DFT-PBEsol gives Mo4Cu [I4/m] a bulk resistivity at room temperature of 39.1 μΩ-cm.
LDA+SOC predicts that Fe2P-type CoNiP has a calculated energy band gap of 0.00 eV.
DFT-PBEsol predicts that La2Rh3Ge [R-3m] has a basal-plane ρλ of 16.65 10⁻¹⁶ Ω m², a ρλ product along [001] of 10.28 10⁻¹⁶ Ω m² and a νH of 0.378.
PET-OMAD-S+D3(BJ) (machine-learned potential) gives MgCdHg2Te4 [P3m1] (remark: without LO-TO splitting) a maximum zone-center phonon frequency (no LO-TO splitting) of 265 cm^-1.
PBE0 predicts that KNaMg2As2 [P4mm] has a bulk modulus K of 31 GPa.
DFT-PBEsol predicts that KZn2AlS4 [I-42m] has a me* of 0.20 m_0.
SevenNet-0 (machine-learned potential) predicts that Sr2BaAl [P4mm] has a softest optical mode frequency at q = 0 (negative if unstable) of 40.97 cm^-1.
DD-r2SCANH predicts that In2AlGaS4 [Cm] has a calculated energy band gap of 1.79 eV.